| crystal | method | entropy change from separated reactants to the transition state on the singlet potential energy surface at 298 K and 1 bar [J/(mol K)] | ΔE_ZPE (singlet TS minus separated reactants) [kJ mol⁻¹] |
|---|---|---|---|
| the gas-phase oxidative addition MoCp(CO)(NO) + HCl → MoHCpCl(CO)(NO) | ωB97X-D3(BJ) (ωB97X-V for some structures) | -134.1 | 3.2 |